formula & case & method & remark & Cl-Si distance at the transition state (a bond that the reaction forms) [Å] & C-O distance at the transition state (a bond that the reaction forms) [Å] & C-Cl distance at the transition state (a bond that the reaction breaks) [Å] & lower bound on the transition state's imaginary frequency [cm-1] \\
\hline
amorphous SiO$_2$ with 1.4 free OH groups per square nanometre & ligand transfer O* + CCl4 → O-CCl3* + Cl*, which hands Cl to a top Si atom (originally bonded to 4 O), 1.45 nm² cell & r2SCAN+rVV10 & one patch of a glass that a learned potential made; the saddle may be that of another motion; the site is in a strained three-membered ring; the surface is metastable, as it has a lower form & 2.18 & 2.98 & 3.46 & 41 \\